DFT results

a-TiO2 (4.1 OH/nm²), tricarbonyl(trimethylenemethane)ruthenium adsorbed on a full inhibitor layer of bis(dimethylamino)dimethylsilane (bound by SiMe2(NMe2)2 + H* → SiC4H12N* + C2H7N; 2.0 per nm²), less one molecule per cell,, 1.46 nm² supercell
functional: transition-state theory on r²SCAN+rVV10
remark: not checked against measurements; one patch of a glass that a learned potential made; with estimated vibrations
Arrhenius activation energy of molecular desorption (250 °C): 0.67 eV
log10 of the prefactor of molecular desorption in s⁻¹ (250 °C): 17.6
log10 of the rate constant of molecular desorption in s⁻¹ (150 °C): 9.6
log10 of the rate constant of molecular desorption in s⁻¹ (250 °C): 11.1
log10 of the rate constant of molecular desorption in s⁻¹ (350 °C): 12.1

a-SiO2 (4.1 OH/nm²), bis(acetylacetonato)dicarbonylruthenium adsorbed on a full inhibitor layer of acetic acid (bound by AcOH + OH* → C2H3O2* + H2O; 3.4 per nm²), less one molecule per cell,, 1.45 nm² supercell
functional: transition-state theory on HSE06-D3(BJ)//r²SCAN+rVV10
remark: not checked against measurements; one patch of a glass that a learned potential made; the slab has a lower form; with estimated vibrations
Arrhenius activation energy of molecular desorption (250 °C): 0.95 eV
log10 of the rate constant of molecular desorption in s⁻¹ (150 °C): 7.3
log10 of the rate constant of molecular desorption in s⁻¹ (250 °C): 9.5
log10 of the rate constant of molecular desorption in s⁻¹ (350 °C): 11.0

Si(100)-(2×1), with one OH and one H on each dimer, and every OH on the same side of the row, (dimethylamino)trimethylsilane adsorbed, 1.18 nm² cell
functional: transition-state theory on HSE06-D3(BJ)//r²SCAN+rVV10
remark: not checked against measurements
Arrhenius activation energy of molecular desorption (250 °C): 0.76 eV
log10 of the rate constant of molecular desorption in s⁻¹ (150 °C): 8.9
log10 of the rate constant of molecular desorption in s⁻¹ (250 °C): 10.6
log10 of the rate constant of molecular desorption in s⁻¹ (350 °C): 11.8
log10 of the rate constant of molecular desorption in s⁻¹ (450 °C): 12.6

clean W(110), MoCl5 adsorbed on a full inhibitor layer of C6H6 (bound by C6H6 → C6H5* + ½ H2; 2.7 per nm²), less one molecule per cell,, 1.48 nm² supercell
functional: transition-state theory on r²SCAN+rVV10
remark: not checked against measurements; with estimated vibrations
Arrhenius activation energy of molecular desorption (400 °C): 5.87 eV
log10 of the prefactor of molecular desorption in s⁻¹ (400 °C): 18.7
log10 of the rate constant of molecular desorption in s⁻¹ (250 °C): -37.9
log10 of the rate constant of molecular desorption in s⁻¹ (400 °C): -25.3
log10 of the rate constant of molecular desorption in s⁻¹ (550 °C): -17.3

adsorbate-free amorphous HfO2, HfCl4 adsorbed on a full inhibitor layer of (dimethylamino)trimethylsilane (bound by SiMe3(NMe2) → SiC3H9* + C2H6N*; 0.8 per nm²), 1.19 nm² supercell
functional: transition-state theory on optB88-vdW//r²SCAN+rVV10
remark: not checked against measurements; one patch of a glass that a learned potential made; with estimated vibrations
Arrhenius activation energy of molecular desorption (250 °C): 2.79 eV
log10 of the rate constant of molecular desorption in s⁻¹ (150 °C): -16.2
log10 of the rate constant of molecular desorption in s⁻¹ (250 °C): -9.8
log10 of the rate constant of molecular desorption in s⁻¹ (350 °C): -5.5

a-Si3N4 with 4.3 NH2/nm² and 4.3 NH/nm², butanoic acid adsorbed, 1.16 nm² supercell
functional: transition-state theory on HSE06-D3(BJ)//r²SCAN+rVV10
remark: not checked against measurements; one patch of a glass that a learned potential made; the slab has a lower form
Arrhenius activation energy of molecular desorption (250 °C): 1.12 eV
log10 of the rate constant of molecular desorption in s⁻¹ (150 °C): 4.8
log10 of the rate constant of molecular desorption in s⁻¹ (250 °C): 7.4
log10 of the rate constant of molecular desorption in s⁻¹ (350 °C): 9.1
log10 of the rate constant of molecular desorption in s⁻¹ (450 °C): 10.3

clean Mo(110), MoCl5 adsorbed on a full inhibitor layer of acetylacetone (enol) (bound by Hacac → C5H7O2* + ½ H2; 3.3 per nm²), less one molecule per cell,, 1.54 nm² supercell
functional: transition-state theory on rev-vdW-DF2//r²SCAN+rVV10
remark: not checked against measurements; with estimated vibrations
Arrhenius activation energy of molecular desorption (400 °C): 2.78 eV
log10 of the rate constant of molecular desorption in s⁻¹ (250 °C): -8.8
log10 of the rate constant of molecular desorption in s⁻¹ (400 °C): -2.8
log10 of the rate constant of molecular desorption in s⁻¹ (550 °C): 1.0

amorphous Al2O3 with 7.2 OH per nm², tricarbonyl(trimethylenemethane)ruthenium adsorbed on a full inhibitor layer of (dimethylamino)trimethylsilane (bound by SiMe3(NMe2) + H* → SiC3H9* + C2H7N; 2.7 per nm²), less one molecule per cell,, 1.11 nm² cell
functional: transition-state theory on r²SCAN+rVV10
remark: not checked against measurements; one patch of a glass that a learned potential made; the slab has a lower form; with estimated vibrations
Arrhenius activation energy of molecular desorption (250 °C): 0.63 eV
log10 of the prefactor of molecular desorption in s⁻¹ (250 °C): 17.6
log10 of the rate constant of molecular desorption in s⁻¹ (150 °C): 10.0
log10 of the rate constant of molecular desorption in s⁻¹ (250 °C): 11.5
log10 of the rate constant of molecular desorption in s⁻¹ (350 °C): 12.5

clean TiN(100), dicarbonyl(methylcyclopentadienyl)(nitrosyl)molybdenum adsorbed on a full inhibitor layer of bis(dimethylamino)dimethylsilane (bound by SiMe2(NMe2)2 → SiC4H12N* + C2H6N*; 1.1 per nm²), less one molecule per cell,, 1.78 nm² supercell
functional: transition-state theory on optB88-vdW//r²SCAN+rVV10
remark: not checked against measurements; its electronic state is in doubt; with estimated vibrations
Arrhenius activation energy of molecular desorption (250 °C): 2.80 eV
log10 of the rate constant of molecular desorption in s⁻¹ (150 °C): -12.8
log10 of the rate constant of molecular desorption in s⁻¹ (250 °C): -6.4
log10 of the rate constant of molecular desorption in s⁻¹ (350 °C): -2.1

clean Ru(0001), triethylaluminium adsorbed on a full inhibitor layer of aniline (bound by aniline → C6H6N* + ½ H2; 1.9 per nm²), less one molecule per cell,, 1.57 nm² supercell
functional: transition-state theory on optB88-vdW//r²SCAN+rVV10
remark: not checked against measurements; with estimated vibrations
Arrhenius activation energy of molecular desorption (250 °C): 2.22 eV
log10 of the rate constant of molecular desorption in s⁻¹ (150 °C): -6.5
log10 of the rate constant of molecular desorption in s⁻¹ (250 °C): -1.5
log10 of the rate constant of molecular desorption in s⁻¹ (350 °C): 1.9